Simulation summary

We ran r2SCAN+rVV10 on the Co2O6Sb (10-12) surface in P-31m and found that its work function is 6.32 eV.

When the CuGa2Pt2Tb (221) surface in Cmmm is calculated with r2SCAN meta-GGA, the work function is 4.07 eV.

We ran r2SCAN meta-GGA on the Cu18NaP18Sr17 (11-20) surface in P-3m1 and found that its work function is 3.43 eV.

We ran r2SCAN meta-GGA on the BiCeIn2 (111) surface in P4/mmm and found that its work function is 3.66 eV.

We ran r2SCAN+rVV10 on the MgZr2 (10-14) surface in R-3m and found that its work function is 3.86 eV.

When the BiIn3Te2 (110) surface in I4/mmm is calculated with r2SCAN meta-GGA, the work function is 4.34 eV.

We ran GGA-PBEsol on the (010) surface of Sc2Au in Pnma and found that its work function is 3.66 eV.

We ran r2SCAN meta-GGA on the (101) surface of CoB in Cmcm (no spin) and found that its work function is 5.31 eV.

When the L21 AlHfNi2 (331) surface (nonmagnetic calculation) is calculated with r2SCAN meta-GGA, the work function is 4.34 eV.

We ran r2SCAN meta-GGA on the PdSnY (101) surface in Pnma and found that its work function is 3.34 eV.

When the (111) surface of TaNi2Ru in P4/mmm is calculated with r2SCAN meta-GGA, the work function is 4.95 eV.

When the BaBiPt2Sn (013) surface in P21/m is calculated with r2SCAN+rVV10, the work function is 3.69 eV.

We ran r2SCAN+rVV10 on the Bi2CaTl (212) surface in P4/mmm and found that its work function is 3.74 eV.

We ran r2SCAN meta-GGA on the CuGa3Hf3 (001) surface in C2/m and found that its work function is 4.61 eV.

When the (211) surface of pyrite-type PtSb2 in Pa-3 is calculated with r2SCAN meta-GGA, the work function is 4.79 eV.

When the B6Sc2Ta (30-32) surface in P6/mmm is calculated with r2SCAN+rVV10, the work function is 3.99 eV.